Calculated properties

PBEsol ΔSCF on r²SCAN+rVV10 geometries run on bare AlN(10-10), surface Al atom (bonded to 3 N, and to O of the adsorbate; level with the adsorbate-free surface's top heavy atom; Al-N 1.78 to 1.87 Å, Al-adsorbate O 1.97 Å) beside intact adsorbed CoCp(CO)2, coverage 1.08 per nm² (remark: its lab check passed, but had no case like this; its calibration, in a metal, may not carry over) finished: Al 2p3/2 BE (vs. E_vac of the adsorbate-free surface, one-point calibration to experiment) = 78.03 eV
RPBE ΔSCF on r²SCAN+rVV10 geometries run on bare Al(111), surface Al atom (bonded to 9 Al, and to W of the adsorbate; 0.1 Å below the adsorbate-free surface's top heavy atom) beside intact adsorbed WCl5, coverage 0.91 per nm² (remark: its lab check passed, but had no case like this; may be in another magnetic state) finished: binding energy of the Al 2p3/2 photoemission line (zero at the Fermi level, calibrated using one measured line) = 72.16 eV, ΔEB(Al 2p3/2) relative to the substrate line = -0.48 eV